With r²SCAN+rVV10 with HSE06 band edges, we obtain for Fm-3m NdS(100) on Cmcm Ta3N5(001) (remark: this method failed a lab check: a barrier's change between two metals on one substrate; 4f levels left out) an electron barrier of -0.05 eV and a hole barrier of 2.29 eV. Calculations on a-HfO$_{2}$ covered by crystalline Pd$_{3}$W, with 7 O/nm² at the interface with r2SCAN (remark: a learned potential made the glass) yield a work function of the parted electrode of 6.356 eV and a unrelaxed work of separation of 2.553 J/m². With r2SCAN, we obtain for a Ni$_{3}$Ge/GaP(001) Schottky junction an interface energy of 1.05 J/m². With r²SCAN+rVV10, we obtain for a KN$_{3}$(100)/TlInTe$_{2}$(110) stack a work of separation of 0.25 J/m², a shortest distance across of 2.99 Å and an interface dipole of -0.25 eV. Calculations on Fm-3m ThN(111) on F-43m SiGe(110) with r²SCAN+rVV10 yield a shortest distance across of 2.80 Å and an interface dipole of -1.18 eV. With r²SCAN with HSE06 band edges, we obtain for a-HfO$_{2}$ covered by largely disordered LaRe, with 2 O/nm² at the interface (remark: a learned potential made the glass; doubtful) a hole barrier of 4.633 eV. With r²SCAN+rVV10 with HSE06 band edges, we obtain for 1L-PtSe$_{2}$ on an Ir(100) electrode (remark: this method failed a lab check: a barrier's change between two contacts, against spectra) an electron barrier of 1.123 eV and a hole barrier of 0.618 eV. Calculations on the amorphous-SiO$_{2}$/mostly crystalline HfO$_{2}$ interface with an oxide layer of Al and Hg in a 75:25 ratio with r2SCAN (remark: a learned potential made the glass) yield a threshold shift of -0.363 V, an added thickness of 2.094 Å and an energy per cation from its crystalline oxide of 0.365 eV. With r2SCAN, we obtain for GaP on Si(001) with As incorporated on Si sites at the interface (0.84×10¹⁴ per cm²) a segregation energy (from the interior of Si) of -0.14 eV. Calculations on a-Si$_{0.6}$Sc$_{0.4}$O$_{1.8}$ on top of Si with dielectric-dependent PBE0 (remark: a learned potential made the glass; this method failed its lab check) yield a calculated insulator gap of 7.853 eV. Calculations on amorphous La0.5Sc0.5O1.29N0.14 on GaN with dielectric-dependent PBE0 (remark: a learned potential made the glass) yield a calculated insulator gap of 4.436 eV. With r²SCAN+rVV10, we obtain for Pnma Ir2Si(001) on P212121 GeF2(100) a shortest distance across of 1.67 Å and an interface dipole of 0.09 eV. Calculations on a TiSb$_{2}$(101)/Li$_{3}$N(10$\bar{1}$0) stack with r²SCAN+rVV10 (remark: this method failed a lab check: work of separation) yield a work of separation of 0.99 J/m². With r²SCAN+rVV10 with HSE06 band edges, we obtain for the 2D heterostructure PtSeS/PtSTe (remark: this method failed a lab check: barrier for holes) a hole barrier from the lower sheet into the upper of 1.400 eV. With r²SCAN with HSE06 band edges, we obtain for a RhPb$_{2}$/GaN(0001) Schottky junction (remark: this method failed its lab check) an electron barrier of 0.51 eV and a hole barrier of 2.64 eV. With r2SCAN, we obtain for a ZrSi$_{2}$/BP(001) Schottky junction an interface energy of 0.79 J/m².